First-principles data

PBEsol predicts that InAg2Sb in Pmm2, no. 25 (remark: doubtful: it includes the strain energy of another functional's geometry) has an energy of mixing from Ag3Sb and In3Sb in the Pmm2 structure of 36.33 meV/atom.